First-principles data

Ca2TiTaO6 (P4/mmm) by PBE+U → density of states within about 0.2 eV of the Fermi level 0.216 states/eV per atom
Cu<sub>2</sub>InAlO<sub>4</sub> (P-3m1) by DFT (LDA) → computed band gap 0.76 eV